First-principles data

gaseous SnMeCl3, name: trichloro(methyl)tin by ωB97M-V//ωB97X-D3(BJ) => Cl 3p share of the extra electron's orbital in the relaxed anion 40 %, Sn 5s share of the extra electron's orbital in the relaxed anion 31 %, Sn 5p share of the extra electron's orbital in the relaxed anion 20 %, root-mean-square radius of the extra electron's orbital in the relaxed anion 2.3 Å
amorphous Ga-Zn mixed oxide with a molar Ga-to-Zn ratio of 5:1, O atom (neighbours Ga at 1.90 Å (which has 3 O), Ga at 1.91 Å (4 O), Ga at 1.92 Å (4 O); 3.18 Å from the defect) at an O vacancy holding one H (charge 0; as H on metal; the missing O was bonded to 3 Ga; nearest metals Ga at 1.7 Å, Ga at 1.8 Å, Ga at 2.4 Å, Ga at 3.4 Å and Ga at 3.7 Å) by HSE06 on r2SCAN geometries (remark: a learned potential made the glass; this form is never the stable one in HSE06) => net s spin on the atom (in its PAW sphere) 0.006 electrons, net p spin on the atom (in its PAW sphere) 0.047 electrons
AlH2Cp adsorbed on Al-terminated Al3Ta(110) by rev-vdW-DF2 (remark: this method missed its lab check) => formation energy (against AlH2Cp(g)) -2.50 eV, formation energy (against Al(s), CH4(g) and H2(g)) 4.08 eV
YMgCu4 (F-43m) by HSE06 (remark: not checked against measurements) => Fermi surface area summed over both spins 23.6 Å⁻², mean Fermi velocity 7.06 ×10⁵ m/s, density of states at the Fermi level 0.337 states/(eV atom)
gas-phase dissociative electron attachment e⁻ + TiF4(NHMe2) → TiF4⁻ + HNMe2 by r2SCAN-D4//ωB97X-D3(BJ) (remark: not checked against measurements) => thermochemical threshold energy at 0 K -0.18 eV
Cu2O(100) model of the Cu native oxide, with 5.6 bridging OH sites per nm², reaction O-H* + Ti(NMe2)4 → O-Ti(NMe2)3* + HNMe2 (Ti(NMe2)4 = tetrakis(dimethylamido)titanium), slab cell with a surface area of 1.43 nm² by r2SCAN+rVV10 => H-N distance at the transition state (a bond that the reaction forms) 1.41 Å, Ti-O distance at the transition state (a bond that the reaction forms) 2.36 Å, O-H distance at the transition state (a bond that the reaction breaks) 1.12 Å, Ti-N distance at the transition state (a bond that the reaction breaks) 2.05 Å, lower bound on the transition state's imaginary frequency 415 cm-1, zero-point correction to the transition-state energy (relative to the separated reactants) -0.02 eV
Al on the W site at the (112)[1-10] symmetric tilt grain boundary in C11b WSi2, 0.82 nm² per solute atom by r2SCAN (remark: not checked against measurements) => Rice-Wang change in the work of separation per solute atom (negative if embrittling) (solute at its most stable site on either fracture surface) -1.76 eV, change in the work of separation per area (solute at its most stable site on either fracture surface) -0.34 J/m², free-surface segregation energy from a substitutional site in bulk WSi2 (negative if bound) (solute at its most stable site on either fracture surface) -3.36 eV
gallium replacing one aluminum atom in the outermost layer of the (110) surface of RhAl terminated by aluminum and rhodium by rev-vdW-DF2 => height of Ga above the clean surface's top atoms 0.14 Å, displacement of Ga from the lattice site 0.14 Å, distance from Ga to the nearest Rh 2.60 Å, distance from Ga to the nearest Al 2.99 Å, Bader charge of Ga 0.37 e, largest displacement of a host atom 0.02 Å
Ta2N (No. 162), tungsten interstitial migration by PBEsol on r2SCAN geometries (remark: not checked against measurements; a lower, disordered structure isn't counted) => migration barrier (within the (001) plane) 0.93 eV, migration barrier (in all three dimensions) 1.20 eV, solution energy at the highest saddle (against bulk W) 9.93 eV
isolated Ir adatom at an In-alloyed A-type step edge on Ir(111) (In in alternate edge sites) by transition-state theory on RPBE with r2SCAN+rVV10's prefactor (remark: the same calculation in r2SCAN+rVV10 missed its lab check on barriers; the adatom is metastable, as it's lower once it enters or rearranges the surface; the added element's arrangement is assumed) => rate per path of hopping along the step's foot (25 °C) 2.3e-07 s⁻¹, rate per path of hopping along the step's foot (100 °C) 0.0017 s⁻¹, rate per path of hopping along the step's foot (250 °C) 43 s⁻¹, rate per path of hopping along the step's foot (400 °C) 12000 s⁻¹
ordered Hf0.5Zr0.5O2 (No. 7), fluorine incorporated on the oxygen sublattice, polar orthorhombic phase, Hf and Zr in alternate (001) planes, charge +1, on the O site with 2 Hf at 2.04 to 2.13 Å and 1 Zr at 2.17 Å, atom: O with 2 Hf at 2.11 to 2.14 Å and 2 Zr at 2.17 to 2.30 Å, 4.2 Å from the defect by PBEsol ΔSCF on r2SCAN geometries (remark: such values missed their lab check) => core-level O 1s binding-energy shift (relative to the same site in the perfect crystal) 0.36 eV, core-level O 1s binding-energy shift (relative to the mean over O's sites in the perfect crystal) 0.58 eV
Pd_3/TiN(100) (clean surface), most favorable adsorption geometry found, cluster unreacted with the surface by r2SCAN+rVV10 (remark: this method missed its lab check; the program warned about an electronic state) => binding energy per atom against isolated adatoms (positive if bound) 0.48 eV, energy to detach one atom as an isolated adatom 0.80 eV